Q: What does HSE06 on r2SCAN geometries give for a Zn atom (bonded to 3 O at 1.83 to 2.01 Å) in amorphous InGaZnO4 of low density (4.75 g/cm³) (defect-free, quenched sample 2) (remark: such values missed their lab check; a learned potential made the glass)?
A: The quadrupole coupling C_Q of ⁶⁷Zn is 51.8 MHz.

Q: What does LAK on r2SCAN geometries give for a Zn atom (bonded to 4 O; 3.91 Å from the defect) at interstitial H (charge +1; as a hydroxyl; nearest metals Zn at 2.5 Å, In at 2.6 Å, Ga at 2.7 Å, In at 2.8 Å and Zn at 2.9 Å) in amorphous InGaZnO_x (In/Ga/Zn molar ratio 1/1/4) (remark: such values missed their lab check; a learned potential made the glass)?
A: The quadrupole coupling C_Q of ⁶⁷Zn is -18.0 MHz.

Task: estimate the LAK on r2SCAN geometries result for a Zn atom (bonded to 3 O; 3.78 Å from the defect) at an O vacancy holding two H (charge +2; as one H on metal and a hydroxyl; the missing O was bonded to 4 Zn; nearest metals Zn at 2.1 Å, Zn at 2.2 Å, Zn at 2.3 Å, Zn at 2.8 Å and Zn at 3.7 Å) in amorphous Ga-Zn-O with Ga:Zn = 1:5 (remark: such values missed their lab check; a learned potential made the glass).
Answer: quadrupole coupling C_Q of ⁶⁷Zn 52.9 MHz

Task: estimate the HSE06 on r2SCAN geometries result for a Zn atom (bonded to 4 O; 3.84 Å from the defect) at an O vacancy (charge 0; the missing O was bonded to 1 In, 1 Ga and 2 Zn; nearest metals Zn at 1.6 Å, In at 1.9 Å, Zn at 2.3 Å, Ga at 2.5 Å and Zn at 3.2 Å) in amorphous InGaZnO_x (In/Ga/Zn molar ratio 1/1/2) (remark: such values missed their lab check; a learned potential made the glass; it may ionize in a larger cell; includes a lasting rearrangement of the glass; the sign means little, as η is near 1).
Answer: quadrupole coupling C_Q of ⁶⁷Zn 20.9 MHz

Task: estimate the r²SCAN result for a Zn atom (bonded to 4 O; 3.79 Å from the defect) at interstitial H (charge -1; as H on metal; nearest metals Ga at 1.6 Å, Zn at 2.1 Å, In at 2.7 Å, Zn at 3.2 Å and Ga at 3.3 Å) in amorphous InGaZnO_x (In/Ga/Zn molar ratio 1/3/6) (remark: such values missed their lab check; a learned potential made the glass; usually not the lowest form at this charge; includes a lasting rearrangement of the glass).
Answer: quadrupole coupling C_Q of ⁶⁷Zn 23.3 MHz and field-gradient asymmetry η 0.73

Task: estimate the r²SCAN result for a Zn atom (bonded to 4 O; 2.70 Å from the defect) at interstitial H (charge -1; as a hydroxyl; nearest metals In at 2.3 Å, Zn at 2.4 Å, Zn at 2.6 Å, In at 2.7 Å and Zn at 2.7 Å) in amorphous In-Zn-O with In:Zn = 1:3 (remark: such values missed their lab check; a learned potential made the glass; it may ionize in a larger cell; metals trap two of the electrons, and in HSE06 such forms are almost never as stable as charge +1).
Answer: quadrupole coupling C_Q of ⁶⁷Zn 25.6 MHz and field-gradient asymmetry η 0.36

Q: What does LAK on r2SCAN geometries give for a Zn atom (bonded to 5 O; 2.66 Å from the defect) at an O vacancy holding two H (charge +2; as one H on metal and a hydroxyl; the missing O was bonded to 3 In and 1 Zn; nearest metals In at 1.9 Å, In at 2.3 Å, Zn at 2.6 Å, In at 2.8 Å and In at 3.4 Å) in amorphous In-Ga-Zn oxide (In:Ga:Zn = 10:1:1) (remark: such values missed their lab check; a learned potential made the glass)?
A: The quadrupole coupling C_Q of ⁶⁷Zn is -18.3 MHz.

Task: estimate the LAK on r2SCAN geometries result for a Zn atom (bonded to 4 O; 3.02 Å from the defect) at interstitial H (charge -1; as H on metal; nearest metals Zn at 1.6 Å, Zn at 1.9 Å, Zn at 2.4 Å, Zn at 2.4 Å and Zn at 2.9 Å) in amorphous In-Zn-O with In:Zn = 1:5 (remark: such values missed their lab check; a learned potential made the glass; usually not the lowest form at this charge).
Answer: quadrupole coupling C_Q of ⁶⁷Zn 17.6 MHz